First-principles data

Ta₄GaSiN₂ (space group P-6m2) by TM (remark: doubtful: it includes the strain energy of another functional's geometry) → formation energy -0.69 eV atom⁻¹
PtAl₄ (space group R-3m) by PBEsol → V/N 15.7 Å³ per atom
InAl₅ (space group P4/mmm) by HSE06 → formation energy 0.08 eV atom⁻¹
MgCu₂VTe₄ (space group I-42m) by PET-OMat-S (machine-learned potential) → c44 14.10 GPa, νH 0.385, longitudinal acoustic velocity (polycrystalline average) 3.466 km s⁻¹, transverse sound velocity vt of the polycrystalline aggregate 1.498 km s⁻¹, θD from elastic constants 164.8 K
MgTi2Sn (space group P4/mmm) by optB86b-vdW → formation energy -0.19 eV atom⁻¹
CaB₂SiO₆ (space group R-3) by r²SCAN (remark: without LO-TO splitting) → ω_max(Γ) 1254 cm-1
BaTeWO₆ (space group P3) by PBEsol → V/N 16.1 Å³ per atom
ScRhCuAu (space group Pmmm) by LDA (remark: doubtful: it includes the strain energy of another functional's geometry) → formation energy -0.64 eV atom⁻¹
Ta₃W₂ (space group I4/mmm) by HSE06 → V/N 17.1 Å³ per atom
Nb₃Mo₃CuAl (space group Pmm2) by HISS → computed energy gap 0.00 eV
InAl₂NAs₂ (space group Cm) by MACE-MPA-0 (machine-learned potential) (remark: doubtful: it relaxed to a cell whose proportions differ from the given one's by over 8%) → V/N 19.4 Å³ per atom
Sn₃S₂Se₂Te₂ (space group P3m1) by HSE06 (remark: doubtful: it includes the strain energy of another functional's geometry) → formation energy -0.24 eV atom⁻¹
aluminium arsenate (AlAsO₄) (space group I-4), on the lattice of AlPO4 by HSE06@PBE → computed energy gap 6.62 eV
SrRuO3 (space group I4/mcm) by mBEEF → density of states within about 0.2 eV of the Fermi energy 0.246 states/eV per atom, near-EF spin polarization -96.42 %, maximum spin magnetic moment on a single atom 1.405 Bohr magnetons; vs experimental value: SrRuO3 (perovskite, Pnma): ordered moment = 1.4 μB (for Ru, neutron diffraction)
Na₂InSbI₆ (space group R3) by PBEsol → wavenumber of the lowest-lying optical phonon at the Brillouin zone centre (negative if imaginary) 27.57 cm-1
Sr4PtAu (space group P4/mmm) by r²SCAN → formation energy -0.63 eV atom⁻¹
In₂IBr (space group P-1) by HSE06+D3(BJ) (remark: doubtful: it relaxed to a cell whose proportions differ from the given one's by over 8%) → computed energy gap 0.23 eV
SnPt₂Se₆ (space group P-3m1), +1.5% biaxial strain in the (0001) plane by r2SCAN+D3(BJ) → density of states within about 0.2 eV of the Fermi energy 0.106 states/eV per atom, E_strained − E_unstrained 5.089 meV/atom, mean biaxial stress (tension positive) 2.345 GPa
Y₆Al₂C (space group Fm-3m) by SevenNet-l3i5 (machine-learned potential) → formation energy -0.37 eV atom⁻¹
Mg₃HgS₄ (space group P-43m), +3% biaxial strain in the (110) plane by vdW-DF-cx → V/N 24.6 Å³ per atom
W₅MoAl₂ (space group P-4m2) by r2SCAN+SOC → formation energy -0.10 eV atom⁻¹
TiSi2C3 (space group P3m1) by TM (remark: doubtful) → electron effective mass 0.85 m0
RuGa₂ (space group Fddd) by revPBE0 → computed energy gap 1.24 eV; vs experimental value: optical gap = 0.85 eV (300 K, direct)
ScRuNiGa (space group F-43m) by PET-OMat-S (machine-learned potential) (remark: without LO-TO splitting) → ω_max(Γ) 259 cm-1